Calculated properties

(11-20)-oriented InCdAsS surface (R3m), t_film = 6.3 Å
functional: DFT (LDA)
electron affinity χ: 4.49 eV

Mo3TiS6Se2 (Pmm2), neutral sulfur on the selenium site (S_Se), 24-atom cell, chemical potentials of the pure elements
functional: rVV10
defect formation enthalpy ΔHf: -0.54 eV

(110)-oriented Zr8N3O2 surface (C2/m), t_film = 5.5 Å
functional: vdW-DF3-opt2
N(E) within ~0.2 eV of EF: 0.881 states/eV per atom

(110)-oriented CrMo4 surface (I4/m), t_film = 9.7 Å
functional: HISS
theoretical band gap Eg: 0.00 eV

chalcopyrite copper aluminium disulphide, titanium-for-copper substitution (Ti_Cu), site fraction 1/8
functional: DD-RSH-CAM
remark: doubtful: the moment doesn't fit the electron count, so bands are partly filled on this k-mesh
theoretical largest gap near EF: 2.555 eV
theoretical E_LUMO − E_HOMO: 0.000 eV
net spin magnetization integrated over the cell: 2 μ_B
largest local spin magnetic moment μ_spin: 1.571 μ_B
lab value: undoped CuAlS2 (chalcopyrite, I-42d): band gap = 3.46 eV

Cr3HfC2N2 (P-1)
functional: DFT (r2SCAN)
a-axis length: 2.867 Å
b lattice parameter: 4.911 Å
lattice constant c: 5.954 Å
theoretical density: 8.656 g/cm³
mean nearest-neighbor separation: 2.045 Å
mean bond length at the Hf site for 6-fold coordination: 2.196 Å

(11-20)-oriented IrTiGe surface (P-6m2), t_film = 8.5 Å
functional: DFT (r2SCAN)
specific surface energy: 2.11 J/m²

(010)-oriented orthorhombic silver gallium disulfide surface, t_film = 11.9 Å
functional: DFT (r2SCAN)
electron affinity χ: 4.12 eV

(11-20)-oriented PtCsF6 surface (R-3m), t_film = 4.0 Å
functional: PET-MAD-S 1.6 (machine-learned potential)
specific surface energy: 0.13 J/m²

ScHf5N5 (P-1), Se substituting for N (site 1 of 3), 1 in 15
functional: DFT-PBEsol
N(E) within ~0.4 eV of EF: 0.333 states/eV per atom

Ti4Pd3Ni (Cm)
functional: EAM (force field)
remark: doubtful
Debye temperature (elastic): 291.6 K

(11-20)-oriented Al3Pd4Ti surface (R-3m), t_film = 6.5 Å
functional: hybrid DFT (HSE06)
remark: doubtful: it includes the strain energy of another functional's geometry
specific surface energy: 1.42 J/m²

InAl2P2As (I-4m2), (100) surface, 8.0 Å film
functional: HISS
theoretical minimum direct band gap: 2.698 eV

Sn3Ge2Se10 (P-3m1), indium-for-tin substitution (In_Sn) (site 2 of 2), site fraction 1/9
functional: rVV10
a-axis length: 3.943 Å
lattice constant c: 28.05 Å
average nearest-neighbor distance at the 6-coordinate dopant site: 2.808 Å
lattice volume change on a per-atom basis: -0.846 %

CsGaBr4 (Pnma)
functional: DFT-PBEsol
theoretical minimum direct band gap: 3.317 eV

TiHf2S3Se3 (R3)
functional: PET-OMat-S+D3(BJ) (machine-learned potential)
incompressibility: 41 GPa

SnSi7 (Pmm2), P substituting for Si (site 4 of 7), 1 in 28
functional: PET-OMAD-S (machine-learned potential)
substitution energy: 0.23 eV

(110)-oriented Zn2NiRh surface (Fm-3m), t_film = 6.2 Å
functional: BLYP
N(E) within ~0.2 eV of EF: 0.603 states/eV per atom

PdAl4Si (R-3m), (11-20) surface, 4.2 Å film
functional: DFT-PBEsol
specific surface energy: 1.20 J/m²

NiRh2Ta (I4/mmm)
functional: MACE-MPA-0 (machine-learned potential)
average volume per atom: 14.2 Å3/atom

palladium(IV) fluoride (Fdd2), oxygen-for-fluorine substitution (O_F) (1-fold site), 12.5% O-doped
functional: DFT-PBEsol
remark: doubtful
theoretical largest gap near EF: 0.309 eV

NiCoAs (P-62m)
functional: MACE-MPA-0 (machine-learned potential)
average volume per atom: 12.3 Å3/atom

ZrHf5N5 (C2/m), neutral missing hafnium atom (V_Hf) (site 3 of 3), 33-atom cell, chemical potentials of the pure elements
functional: r²SCAN+SOC
remark: doubtful: it includes the strain energy of another functional's geometry
defect formation enthalpy ΔHf: 2.70 eV

Bi2CaO4 (C2/m)
functional: DFT (r2SCAN)
formation energy from the elements: -1.85 eV per atom